Simulation summary

| Compound | Symmetry | Method | Remark | E_f [eV per atom] | lab value |
|---|---|---|---|---|---|
| ordered In0.75Ga0.25Se | No. 6 | r2SCAN+D3(BJ) | doubtful: it includes the strain energy of another functional's geometry | -0.65 | - |
| HgBrI | No. 115 | r2SCAN+D4 | doubtful: it includes the strain energy of another functional's geometry | -0.62 | - |
| Nb2CO | No. 187 | SevenNet-0 (machine-learned potential) | - | -0.88 | - |
| hexagonal ReB2 | No. 194 | PBE | - | -0.43 | - |
| RuTiTaHfO8 | No. 2 | PBEsol | - | -2.67 | - |
| PdGe | No. 198 | PW91 | doubtful: it includes the strain energy of another functional's geometry | -0.32 | - |
| CdSiO3 | No. 8 | PBEsol | - | -1.94 | CdSiO3 (monoclinic, P21/c): formation enthalpy = -1189 kJ/mol (298 K) |
| GaInAl10N12 | No. 12 | PBEsol | - | -1.11 | - |